DFT results

With r2SCAN meta-GGA, we obtain for AlBN2 (space group Pmc21) a ρ of 2.88 g cm⁻³ and an E_coh per atom of 6.26 eV atom⁻¹.
With r2SCAN meta-GGA, we obtain for Zr₆SnSi₂ (space group P4/ncc) a ρ of 6.48 g cm⁻³, a signed distance to the hull of all other phases (positive above) of 60 meV per atom, an E_coh per atom of 5.89 eV atom⁻¹ and a DOS(EF) of 0.45 per eV per atom.
With r2SCAN meta-GGA, we obtain for GaHf₂O₄ (space group R-3m) a ρ of 7.34 g cm⁻³, a signed distance to the hull of all other phases (positive above) of 374 meV per atom, an E_coh per atom of 6.73 eV atom⁻¹ and a DOS(EF) of 0.13 per eV per atom.
Calculations on In (space group Cmce) (spin polarization neglected) with r2SCAN meta-GGA yield a ρ of 6.60 g cm⁻³, an E_coh per atom of 2.42 eV atom⁻¹ and a DOS(EF) of 0.219 per eV per atom. When In (distorted ccp, I4/mmm) is measured, the density is 7.31 g/cm³. When In (tetragonal, I4/mmm) is measured, the cohesive energy is 2.52 eV per atom.
With r2SCAN+rVV10, we obtain for Mn₂Rh₂S₅ (space group C2/m) a ρ of 5.07 g cm⁻³, a signed distance to the hull of all other phases (positive above) of 65 meV per atom, an E_coh per atom of 4.56 eV atom⁻¹ and a DOS(EF) of 0.16 per eV per atom.
Calculations on MoAu₅P₄ (space group P-1) with r2SCAN+rVV10 yield a ρ of 11.97 g cm⁻³, a signed distance to the hull of all other phases (positive above) of 222 meV per atom, an E_coh per atom of 3.92 eV atom⁻¹ and a DOS(EF) of 0.37 per eV per atom.
Calculations on SrSnGe (space group P-3m1) with r2SCAN+rVV10 yield a ρ of 5.37 g cm⁻³, a signed distance to the hull of all other phases (positive above) of 10 meV per atom, an E_coh per atom of 3.76 eV atom⁻¹ and a DOS(EF) of 0.08 per eV per atom.
With r2SCAN meta-GGA, we obtain for LiBe₂AlO₄ (space group P3m1) a ρ of 3.24 g cm⁻³, a signed distance to the hull of all other phases (positive above) of 26 meV per atom and an E_coh per atom of 5.96 eV atom⁻¹.
With r2SCAN+rVV10, we obtain for InSi2Sb (space group P21) a ρ of 4.42 g cm⁻³, a signed distance to the hull of all other phases (positive above) of 59 meV per atom, an E_coh per atom of 3.81 eV atom⁻¹ and a DOS(EF) of 0.01 per eV per atom.
With r2SCAN+rVV10, we obtain for MgCoS2 (space group I-42d) a ρ of 3.02 g cm⁻³, a signed distance to the hull of all other phases (positive above) of 78 meV per atom and an E_coh per atom of 4.26 eV atom⁻¹.
With r2SCAN+rVV10, we obtain for Sc₂S₃ (space group C2/m) a ρ of 2.94 g cm⁻³ and an E_coh per atom of 5.74 eV atom⁻¹. In the lab, Sc2S3 (Fddd) shows a cohesive energy of 5.71 eV per atom (heats of formation). In the lab, Sc2S3 (orthorhombic, Fddd) shows a density of 2.91 g/cm³ (298 K).
With r2SCAN+rVV10, we obtain for BiGa₂O₅ (space group Pc) a ρ of 7.96 g cm⁻³, a signed distance to the hull of all other phases (positive above) of 35 meV per atom and an E_coh per atom of 4.60 eV atom⁻¹.
With r2SCAN meta-GGA, we obtain for Sc₅C₂ (space group P6₃/mmc) a ρ of 3.15 g cm⁻³, a signed distance to the hull of all other phases (positive above) of 8 meV per atom, an E_coh per atom of 5.54 eV atom⁻¹ and a DOS(EF) of 0.50 per eV per atom.
With r2SCAN meta-GGA, we obtain for Na₂W₄O₁₃ (space group C2/m) (spin polarization neglected) a ρ of 6.42 g cm⁻³ and an E_coh per atom of 5.95 eV atom⁻¹.
With r2SCAN meta-GGA, we obtain for AuPO3 (space group Pnna) a ρ of 4.94 g cm⁻³, a signed distance to the hull of all other phases (positive above) of 48 meV per atom and an E_coh per atom of 4.58 eV atom⁻¹.
With r2SCAN+rVV10, we obtain for TaCo2As3 (space group P-6m2) a ρ of 9.86 g cm⁻³, a signed distance to the hull of all other phases (positive above) of 59 meV per atom, an E_coh per atom of 4.92 eV atom⁻¹ and a DOS(EF) of 0.51 per eV per atom.
Calculations on CsZr₃F₁₃ (space group P-3m1) with r2SCAN+rVV10 yield a ρ of 4.19 g cm⁻³ and an E_coh per atom of 5.75 eV atom⁻¹.
With r2SCANh, we obtain for MnRuIrBe (space group P4mm) a ρ of 12.12 g cm⁻³ and a signed distance to the hull of all other phases (positive above) of 71 meV per atom.
Calculations on ScC₃N₅ (space group P-1) with r2SCAN+rVV10 yield a ρ of 1.92 g cm⁻³, a signed distance to the hull of all other phases (positive above) of 47 meV per atom, an E_coh per atom of 6.21 eV atom⁻¹ and a DOS(EF) of 0.00 per eV per atom.
With r2SCAN+U, we obtain for Sr₃Ti₂TcO₉ (space group C2/c) a ρ of 5.49 g cm⁻³ and a signed distance to the hull of all other phases (positive above) of 3 meV per atom.
With r2SCAN+U, we obtain for VAs₂O₅ (space group Cmc2₁) a ρ of 3.98 g cm⁻³ and a signed distance to the hull of all other phases (positive above) of 27 meV per atom.
Calculations on Y₃N (space group P-3m1) with r2SCAN meta-GGA yield a ρ of 4.94 g cm⁻³, a signed distance to the hull of all other phases (positive above) of 19 meV per atom, an E_coh per atom of 5.25 eV atom⁻¹ and a DOS(EF) of 0.46 per eV per atom.
Calculations on Co₂Au₂O₅ (space group P-1) with r2SCAN+U yield a ρ of 8.28 g cm⁻³ and a signed distance to the hull of all other phases (positive above) of 155 meV per atom.
Calculations on LaCoSi (space group P4/nmm) with r2SCAN meta-GGA yield a ρ of 6.18 g cm⁻³, a signed distance to the hull of all other phases (positive above) of -69 meV per atom, an E_coh per atom of 5.08 eV atom⁻¹ and a DOS(EF) of 0.30 per eV per atom.
Calculations on YZrSbO₆ (space group P2₁/c) (spin polarization neglected) with r2SCAN meta-GGA yield a ρ of 5.86 g cm⁻³ and an E_coh per atom of 6.23 eV atom⁻¹.
With r2SCAN+rVV10, we obtain for AgMg₂InTe₄ (space group I-4) a ρ of 4.86 g cm⁻³, a signed distance to the hull of all other phases (positive above) of 13 meV per atom and an E_coh per atom of 3.10 eV atom⁻¹.
Calculations on YGeRuO6 (space group P312) with r2SCAN+rVV10 yield a ρ of 5.63 g cm⁻³ and an E_coh per atom of 5.78 eV atom⁻¹.
Calculations on Mg₂NbN₃ (space group C2/c) with r2SCAN meta-GGA yield a ρ of 4.91 g cm⁻³, a signed distance to the hull of all other phases (positive above) of 31 meV per atom and an E_coh per atom of 5.25 eV atom⁻¹.
With r2SCAN meta-GGA, we obtain for Mg₂ZrAu (space group C2/m) a ρ of 6.71 g cm⁻³, a signed distance to the hull of all other phases (positive above) of 64 meV per atom, an E_coh per atom of 3.48 eV atom⁻¹ and a DOS(EF) of 0.61 per eV per atom.
With r2SCAN+U, we obtain for Ni₃VO₄(AsO₄) (space group C2/m) a ρ of 5.18 g cm⁻³ and a signed distance to the hull of all other phases (positive above) of -2 meV per atom.
With r2SCAN+U+rVV10, we obtain for Ti₂O₃(NO₃)₂ (space group C2/m) a ρ of 2.51 g cm⁻³.
With r2SCAN meta-GGA, we obtain for Na₃MoN₃ (space group C2/m) a ρ of 3.25 g cm⁻³ and an E_coh per atom of 3.80 eV atom⁻¹.